| Crystal | Symmetry | Functional | Computed band-gap energy [eV] |
|---|---|---|---|
| trigonal ordered Cd0.5Mg0.5S0.5Se0.5 | P3m1 | PBEsol | 1.1 |